Simulation summary

Compound & Case & Method & Result \\
\hline
pristine (111) facet of Ir & ordered monolayer of the phosphonic acid C2H7O3P (R-PO(OH)2 → RPO3H* + ½ H2, R = ethyl), 3.93 molecules per nm², 1 per cell & rev-vdW-DF2 & mean molecule–substrate bond count 2 per molecule; mean d(O_mol–Ir_surf) 2.16 Å \\
adsorbate-free monoclinic ZrO2(001) surface & ordered monolayer of the amine C6H7N (R-NH2 → RNH2*, R = phenyl), 3.73 molecules per nm², 1 per cell & rev-vdW-DF2 & mean molecule–substrate bond count 1 per molecule; N(molecule)–Zr(surface) bond length 2.43 Å \\
bare MgO(100) & ordered monolayer of the amine C6H7N (R-NH2 → RNH2*, R = phenyl), 3.25 molecules per nm², 2 per cell & rev-vdW-DF2 & mean molecule–substrate bond count 1 per molecule; mean d(N_mol–Mg_surf) 2.33 Å \\